- CuYOS (space group P4/nmm, tetragonal): mTASK computed min. direct gap 2.905 eV
- GaCuI4 (space group I-4, tetragonal), external pressure of 1.5 GPa: r²SCAN computed min. direct gap 2.050 eV